PET-OMat-S (machine-learned potential) gives TaWB4 (P-6m2) a bulk modulus of 295 GPa.

TPSS gives Cu₂AuSn (#225) a computed band gap of 0.00 eV.

PET-MAD-S 1.6 (machine-learned potential) predicts that sylvanite (AuAgTe₄) has an energy of formation of -0.08 eV/atom.

PW91 gives Si₅C₃Ge₂ (#160) (sheared by +2.25% between the [0001] and [11̄00] axes) a computed band gap of 0.00 eV.

WC predicts that RhCo (#156) (ordering with P3m1 symmetry, 38% of pairs unlike) has a density of states within about 0.4 eV of the Fermi level of 1.317 states/eV per atom, a spin polarisation near the Fermi level of -15.85 % and a largest spin moment on one atom of 1.817 μB.

r2SCAN gives Sc₂In (#194) (-1.2% biaxial strain parallel to (101̄0)) a computed band gap of 0.00 eV.

MACE-MPA-0 (machine-learned potential) gives HfZr₂NbO₈ (#25) a volume of 11.4 Å³/atom.

MACE-MPA-0 (machine-learned potential) predicts that Ti₂Si₃C₅ (#156) has an energy of formation of -0.17 eV/atom.

SevenNet-l3i5+D3(BJ) (machine-learned potential) gives Ba₃HfTi₂O₉ (#38) (uniaxial strain ∥ [001]: +2.4%) an energy relative to the unstrained cell of 4.165 meV/atom and a uniaxial stress, positive in tension of 3.953 GPa.

PW91 gives ordered IrGe₀.₅Si₀.₅ (#31) an energy of formation of -0.42 eV/atom.

Experiment gives MgSiN2 (Pna21) a density of 3140 kg/m³ (ceramic, 300 K). PBE gives magnesium silicon nitride (MgSiN₂) (#187) a density of 3.328 g/cm³, a mean distance to the nearest neighbour of 1.968 Å, a lattice constant a of 3.408 Å, a lattice constant c of 3.988 Å and a mean distance from the Si site to its 5 nearest neighbours of 1.978 Å.

PBE gives a sheet of cobaltous chloride (CoCl₂) (uniaxial strain of +4% parallel to the shortest primitive vector) an electron affinity of 5.90 eV.

MACE-MPA-0 (machine-learned potential) predicts that In₅GaN₆ (#25) has a lowest optical phonon at the zone centre (negative if imaginary) of 62.97 cm⁻¹.

PBEsol predicts that FeCo6 (R-3m) (+1.5% biaxial strain in the (0001) plane, other dimensions held) has a density of states within about 0.2 eV of the Fermi level of 1.108 states/eV per atom, a spin polarisation near the Fermi level of -66.64 %, a largest spin moment on one atom of 2.433 μB, an energy relative to the unstrained cell of 7.479 meV/atom and a mean in-plane stress, positive in tension of 7.482 GPa.

optB88-vdW predicts that NbWSe2Te2 (P3m1) has a lowest optical phonon at the zone centre (negative if imaginary) of 15.83 cm⁻¹.

GFN1-xTB (tight binding) predicts that β-Sn (I41/amd) has a lowest optical phonon at the zone centre (negative if imaginary) of -53.94 cm⁻¹.

r2SCAN predicts that TaSiCSn (#25) (at a pressure of 10 GPa) has a density of states within about 0.2 eV of the Fermi level of 0.452 states/eV per atom and a mean Fermi velocity of 4.497 10⁵ m/s.

PBE gives In₂GaSb₃ (#156) a lattice constant a of 4.602 Å, a lattice constant c of 11.25 Å, a density of 5.348 g/cm³ and a mean distance to the nearest neighbour of 2.784 Å.

r2SCAN predicts that In₄Ga₃As₇ (#160) (ordering with R3m symmetry, 43% of pairs unlike) (remark: doubtful: it includes the strain energy of another functional's geometry) has an energy relative to the R3m order with 29% unlike pairs of 0.917 meV/atom.

PBEsol predicts that Ru₃Co₆Ag₅ (#156) (cell parameters taken from Ru₃Co₆Cu₅) (remark: doubtful) has a density of states within about 0.4 eV of the Fermi level of 0.894 states/eV per atom, a spin polarisation near the Fermi level of -9.65 % and a largest spin moment on one atom of 1.534 μB.

PET-OMat-S (machine-learned potential) gives WAl (Cmmm) an energy of formation of 0.02 eV/atom.

PBEsol predicts that Sr₃ZrHf₂O₉ (#123) (+1.5% biaxial strain parallel to (001)) has a volume of 14.3 Å³/atom.

PET-OMat-S (machine-learned potential) predicts that Al₃N₂P (#44) has a shear modulus (Hill average) of 82.66 GPa, a Young's modulus (Hill average) of 206.5 GPa, a Poisson's ratio (Hill average) of 0.249, a Vickers hardness (empirical estimate) of 12.48 GPa, a longitudinal speed of sound in a polycrystal of 9.226 km/s and a transverse speed of sound in a polycrystal of 5.334 km/s.

SevenNet-0 (machine-learned potential) gives Co₃In₂Bi₂ (#12) an energy of formation of 0.07 eV/atom.